First-principles data

According to DD-r²SCANH, SnTiBa2O6 in #123 has a calculated electronic band gap of 4.68 eV.

According to DFT-HSE06, the (10-10) surface of Ni2Fe in #189 (5.9 Å thick) has a calculated electronic band gap of 0.00 eV.